Calculated properties

Within r²SCAN, RbPd2P2 (space group Cmcm) is found to have a spin polarisation of the current, negative for the minority spin of 0.00 %, a lowest plasma frequency of any direction of 0.29 eV, a highest plasma frequency of any direction of 4.64 eV, a resistivity times mean free path of 28.5 10⁻¹⁶ Ω m², a resistivity times mean free path, along the best axis of 15.3 10⁻¹⁶ Ω m² and a root-mean-square Fermi velocity of 6.12 10⁵ m/s. Within r²SCAN, hexagonal C2TaTi (space group #194) is found to have a spin polarisation of the current, negative for the minority spin of 0.00 %, a lowest plasma frequency of any direction of 3.50 eV, a highest plasma frequency of any direction of 5.08 eV, a resistivity times mean free path of 12.3 10⁻¹⁶ Ω m², a resistivity times mean free path, along the best axis of 8.1 10⁻¹⁶ Ω m² and a resistivity times mean free path, along the worst axis of 16.6 10⁻¹⁶ Ω m². Within r²SCAN+rVV10, TiNiSb (space group F-43m) is found to have a spin polarisation of the current, negative for the minority spin of 0.00 %, a root-mean-square Fermi velocity of 2.27 10⁵ m/s, a lowest plasma frequency of any direction of 2.41 eV, a resistivity times mean free path of 20.7 10⁻¹⁶ Ω m², a resistivity times mean free path, along the best axis of 20.7 10⁻¹⁶ Ω m² and a resistivity times mean free path, along the worst axis of 20.7 10⁻¹⁶ Ω m². Within PBEsol, Lu5Co3 (space group P4/ncc) is found to have a spin polarisation of the current, negative for the minority spin of 0.00 %. Within r²SCAN, trigonal Ga2Ni2Ti (space group #164) is found to have a spin polarisation of the current, negative for the minority spin of 0.00 %, a lowest plasma frequency of any direction of 1.73 eV, a highest plasma frequency of any direction of 3.16 eV, a resistivity times mean free path of 38.2 10⁻¹⁶ Ω m², a resistivity times mean free path, along the best axis of 21.8 10⁻¹⁶ Ω m² and a resistivity times mean free path, along the worst axis of 61.4 10⁻¹⁶ Ω m². Within r²SCAN+rVV10, cubic CuTe3 (space group #229) is found to have a spin polarisation of the current, negative for the minority spin of 0.00 %, a root-mean-square Fermi velocity of 9.19 10⁵ m/s, a lowest plasma frequency of any direction of 6.94 eV, a resistivity times mean free path of 11.3 10⁻¹⁶ Ω m², a resistivity times mean free path, along the best axis of 11.3 10⁻¹⁶ Ω m² and a resistivity times mean free path, along the worst axis of 11.3 10⁻¹⁶ Ω m². orthorhombic K2Nb3O9Sn (space group #25) was studied in r²SCAN, where its spin polarisation of the current, negative for the minority spin equals 0.00 %, its lowest plasma frequency of any direction equals 0.92 eV, its highest plasma frequency of any direction equals 2.72 eV, its resistivity times mean free path equals 36.5 10⁻¹⁶ Ω m², its resistivity times mean free path, along the best axis equals 24.8 10⁻¹⁶ Ω m² and its resistivity times mean free path, along the worst axis equals 213.6 10⁻¹⁶ Ω m². Within r²SCAN+rVV10, Sn4SbTe7 (space group P-3m1) is found to have a spin polarisation of the current, negative for the minority spin of 0.00 %, a root-mean-square Fermi velocity of 4.27 10⁵ m/s, a lowest plasma frequency of any direction of 2.08 eV, a resistivity times mean free path of 35.0 10⁻¹⁶ Ω m², a resistivity times mean free path, along the best axis of 31.1 10⁻¹⁶ Ω m² and a resistivity times mean free path, along the worst axis of 46.8 10⁻¹⁶ Ω m².